First-principles data

PBE0-D3(BJ) predicts that the gas-phase reaction WOF4(NMe3) → WOF4 + NMe3 has a W-L bond length in the reactant (L = leaving ligand, bound through N) of 2.500 Å, a summed Wiberg-Mayer bond order to the departing ligand of 0.21, a relaxed bond stiffness (inverse compliance) of the bond being cleaved of 74 N/m, a Bader fragment charge of the leaving ligand before dissociation of 0.12 e and an electronic dissociation energy to unrelaxed fragments of 137 kJ/mol. LDA predicts that HfO2:Sc (Pca2₁, 6.25% cation-site substitution, 1.56% of O sites vacant for charge balance) ((111) film, +2% biaxial strain, Hf30Sc2O63 SQS cell, single domain, axis 1 = long axis, axis 3 ∥ P (fluorite reference)) (remark: not checked against measurements) has a piezoelectric constant e33 of -1.17 C/m2, a piezoelectric constant e31 of -1.68 C/m2, a piezoelectric constant e32 of -1.41 C/m2, a piezoelectric constant e15 of -0.23 C/m2 and a piezoelectric constant e24 of 0.76 C/m2.